{"formula": "zirconium vanadium phosphide ZrVP", "sg": "P-62m", "xc": "DFT (PBEsol)", "lowest optical phonon at the zone centre (negative if imaginary) [cm⁻¹]": 155.6}
{"formula": "GaAlNAs", "sg": "Pmn21", "xc": "DFT (PBEsol)", "lowest optical phonon at the zone centre (negative if imaginary) [cm⁻¹]": 67.79}
{"formula": "V2C", "sg": "R-3m", "xc": "r2SCAN meta-GGA", "lowest optical phonon at the zone centre (negative if imaginary) [cm⁻¹]": 239.6}
{"formula": "ordered Ba0.5Sr0.5LuSe3", "sg": "Cm", "xc": "DFT (PBEsol)", "lowest optical phonon at the zone centre (negative if imaginary) [cm⁻¹]": 47.42, "mean electronic relative permittivity": 7.153, "long-wavelength refractive index (mean over directions)": 2.675}